Calculated properties

With LAK on r²SCAN geometries, we obtain for an O atom (bonded to 2 In and 2 Zn; 3.42 Å from the defect) at an O vacancy holding two H (charge +2; as one H on metal and a hydroxyl; the missing O was bonded to 1 In, 1 Ga and 1 Zn; nearest metals Ga at 1.6 Å, Zn at 2.0 Å, Zn at 3.0 Å, In at 3.0 Å and In at 3.6 Å) in amorphous InGaZnO4 of low density (5.24 g/cm³) (remark: such values missed their lab check; a learned potential made the glass) an electric quadrupole coupling constant C_Q of the O-17 nucleus of -1.49 MHz.